Calculated properties

ErMn2Ge2 (I4/mmm, tetragonal), (100) facet, t_film = 3.9 Å by DFT (PBEsol) → density of states within about 0.2 eV of the Fermi level 1.811 states/eV per atom, spin polarisation near the Fermi level -71.71 %, largest spin moment on one atom 2.798 μB
Al (aluminium) (I4/mmm, tetragonal), (110) facet, t_film = 22.0 Å by optB86b-vdW (remark: doubtful) → density of states within about 0.2 eV of the Fermi level 0.479 states/eV per atom